First-principles data

1. Pb2IrBiO6 [No. 148]: SevenNet-l3i5 (machine-learned potential) mean atomic volume 15 Å³ per atom
2. Nb2CuC [No. 166]: SevenNet-0 (machine-learned potential) (remark: without LO-TO splitting) maximum zone-center phonon frequency (no LO-TO splitting) 549 cm^-1